First-principles data

CaIr2Sn2 (#67), zirconium on the calcium site, 1/6 substitution by r²SCAN => unit-cell edge length a 6.132 angstrom, lattice parameter b 6.155 angstrom, lattice parameter c 11.15 angstrom, average of the 16 shortest interatomic distances from the doping site 3.401 angstrom, relative change in volume per atom -1.845 %
wurtzite-stannite Cu2ZnGeS4 (Pmn21), As substituting for S (site 1 of 3), 1 in 16 by r²SCAN => unit-cell edge length a 7.392 angstrom, lattice parameter b 6.525 angstrom, lattice parameter c 6.206 angstrom, average of the 4 shortest interatomic distances from the doping site 2.354 angstrom, relative change in volume per atom 0.966 %
MgAg2InF7 weberite, mercury on the indium site, 1/4 substitution by r²SCAN => unit-cell edge length a 7.476 angstrom, lattice parameter b 10.62 angstrom, lattice parameter c 7.745 angstrom, average of the 6 shortest interatomic distances from the doping site 2.321 angstrom, relative change in volume per atom -0.242 %
chalcopyrite CuAlSe2 (#122), palladium on the copper site, 1/16 substitution by HSE06 => unit-cell edge length a 5.664 angstrom, lattice parameter c 10.99 angstrom, average of the 4 shortest interatomic distances from the doping site 2.539 angstrom, relative change in volume per atom 0.452 %
V2Ru (#63) by r²SCAN => unit-cell edge length a 2.965 angstrom, lattice parameter b 12.67 angstrom, lattice parameter c 4.232 angstrom, theoretical density 8.480 g/cc, average nearest-neighbor distance ⟨dNN⟩ 2.558 angstrom, minimum interatomic distance 2.545 angstrom
Ag2CuAsS4 (#82), calcium on the silver site (site 1 of 2), 1/10 substitution by r²SCAN => unit-cell edge length a 5.726 angstrom, lattice parameter c 10.44 angstrom, average of the 4 shortest interatomic distances from the doping site 2.703 angstrom, relative change in volume per atom 2.003 %
YPt4Ga2Al (#166), zinc on the platinum site (4-fold site), 1/16 substitution by r²SCAN => unit-cell edge length a 4.270 angstrom, lattice parameter c 25.61 angstrom, average of the 4 shortest interatomic distances from the doping site 2.552 angstrom, relative change in volume per atom -0.187 %
SrCa2Cu2 (#9) by r²SCAN => unit-cell edge length a 4.230 angstrom, lattice parameter b 22.60 angstrom, lattice parameter c 6.239 angstrom